Calculated properties

A surface Ni atom (bonded to 4 Si, and to N of the adsorbate; 0.3 Å above the adsorbate-free surface's top heavy atom) beside intact adsorbed N2 on clean NiSi(010) surface (indexed in Pnma with b as the shortest axis) (coverage 0.89 per nm²) was studied in r²SCAN ΔSCF on r²SCAN+rVV10 geometries (remark: its lab check passed, but had no case like this; the thin slab distorts; the surface is metastable, as it has a lower form; its calibration, in a metal, may not carry over), where its BE(Ni 2p3/2) relative to the Fermi edge with single-line experimental calibration equals 853.21 eV.